Simulation summary

We ran DFT-r2SCAN on MgCdO2 (P4/nmm) (remark: doubtful) and found that its directionally averaged hole effective mass (harmonic mean) is 0.760 m0.
When Au<sub>2</sub>N<sub>2</sub>C<sub>2</sub>SO (Pm) (keeping the Ag<sub>2</sub>N<sub>2</sub>C<sub>2</sub>SO lattice) is calculated with r2SCAN+D3(BJ) (remark: doubtful), the directionally averaged hole effective mass (harmonic mean) is 1.037 m0.
When ordered GaP<sub>0.875</sub>Sb<sub>0.125</sub> (I-42m) is calculated with TPSS, the directionally averaged hole effective mass (harmonic mean) is 0.206 m0.
We ran revTPSS on TiSi<sub>3</sub>O<sub>8</sub> (P2/m) (ε<sub>biax</sub> = +0.5% in the (001) plane) and found that its directionally averaged hole effective mass (harmonic mean) is 1.516 m0, its strain-induced change in total energy is 0.485 meV per atom and its average in-plane stress (tensile positive) is 2.372 GPa.
We ran DFT-HSE06 on K<sub>2</sub>BaSnI<sub>6</sub> (R3) (at 2 gigapascals) (remark: doubtful) and found that its directionally averaged hole effective mass (harmonic mean) is 1.947 m0.
When ordered Ga<sub>0.25</sub>Al<sub>0.75</sub>P<sub>0.75</sub>As<sub>0.25</sub> (Pm) is calculated with DFT-PBEsol, the directionally averaged hole effective mass (harmonic mean) is 0.280 m0.
When Ba<sub>3</sub>SnHf<sub>2</sub>O<sub>9</sub> (P4/mmm) (at 1.5 gigapascals) is calculated with TPSS, the directionally averaged hole effective mass (harmonic mean) is 1.301 m0.
We ran DFT-r2SCAN on RbZnSeH (R-3m) and found that its directionally averaged hole effective mass (harmonic mean) is 0.803 m0.
We ran DFT-r2SCAN on BaLi4Sb2 (R-3m) and found that its directionally averaged hole effective mass (harmonic mean) is 0.362 m0.
When C<sub>2</sub>H<sub>10</sub>N<sub>2</sub>O<sub>5</sub> (P2<sub>1</sub>2<sub>1</sub>2) (at 2 gigapascals) is calculated with r2SCAN+D3(BJ) (remark: doubtful: two programs disagree under rVV10), the directionally averaged hole effective mass (harmonic mean) is 4.439 m0.
We ran AM05 on strontium titanium trioxide (Amm2) (remark: doubtful) and found that its directionally averaged hole effective mass (harmonic mean) is 1.125 m0.
When xenon (P6<sub>3</sub>/mmc) (at 4.5 gigapascals) is calculated with rVV10, the directionally averaged hole effective mass (harmonic mean) is 0.822 m0.
We ran DFT-r2SCAN on ordered Mg<sub>0.375</sub>Zn<sub>0.625</sub>S<sub>0.75</sub>Te<sub>0.25</sub> (P3m1) and found that its directionally averaged hole effective mass (harmonic mean) is 0.334 m0, its VRH shear modulus G is 25.47 GPa, its VRH-averaged elastic modulus E is 67.11 GPa, its c<sub>11</sub> is 99.49 GPa and its c<sub>12</sub> is 46.80 GPa.
We ran TASK on Pb2ScBiO6 (R-3) (remark: doubtful) and found that its directionally averaged hole effective mass (harmonic mean) is 1.703 m0.
When GaAlAs2 (P-4m2) (+3.6% shear strain between [100] and [001]) is calculated with DFT-PBEsol, the directionally averaged hole effective mass (harmonic mean) is 0.155 m0, the strain-induced change in total energy is 4.865 meV per atom and the shearing stress (τ) is 1.903 GPa.
We ran rev-vdW-DF2 on ScAlTe<sub>3</sub> (Cmc2<sub>1</sub>) and found that its directionally averaged hole effective mass (harmonic mean) is 0.301 m0.
We ran WC on Zn<sub>2</sub>HgSe<sub>2</sub>Te (Cm) and found that its directionally averaged hole effective mass (harmonic mean) is 0.117 m0.
When wolframite-type magnesium wolframate (uniaxial [010] strain of -0.5%) is calculated with DFT-r2SCAN (remark: doubtful: two programs disagree under PBEsol), the directionally averaged hole effective mass (harmonic mean) is 2.451 m0.
When GaBiTa<sub>2</sub>O<sub>8</sub> (Cm) is calculated with DFT-PBEsol, the directionally averaged hole effective mass (harmonic mean) is 1.360 m0.
When Al7N2P2As3 (Cm) is calculated with r2SCAN+rVV10, the directionally averaged hole effective mass (harmonic mean) is 0.420 m0.
We ran v2-sregTM on Ga2Hf2O7 (C2/m) and found that its directionally averaged hole effective mass (harmonic mean) is 1.764 m0.
When ordered Sn<sub>0.5</sub>Si<sub>1.5</sub>O<sub>3</sub> (R-3) is calculated with mBJ, the directionally averaged hole effective mass (harmonic mean) is 0.578 m0.
We ran TM on ordered In<sub>0.5</sub>Al<sub>0.5</sub>Te (Cm) (remark: doubtful) and found that its directionally averaged hole effective mass (harmonic mean) is 0.500 m0.
When PbMn<sub>2</sub>Cl<sub>6</sub> (P-31m) is calculated with DFT-r2SCAN (remark: doubtful), the directionally averaged hole effective mass (harmonic mean) is 1.603 m0.